bond scission of adsorbed BH2F that gives BH2* and F* on rhodium (211); rev-vdW-DF2 (remark: this method missed its lab check; only an estimate, as no saddle converged); activation barrier from the adsorbed reactant: 2.10 eV; energy of the transition state relative to the gas-phase reactant: 0.03 eV
adsorbed CoI2 on Al/Co-terminated CoAl(110); RPBE//rev-vdW-DF2 (remark: the same calculation in rev-vdW-DF2 missed its lab check on binding energies); harmonic free energy of adsorption at 10 Pa (200 °C): -1.21 eV; harmonic free energy of adsorption at 10 Pa (300 °C): -0.93 eV; harmonic free energy of adsorption at 10 Pa (400 °C): -0.65 eV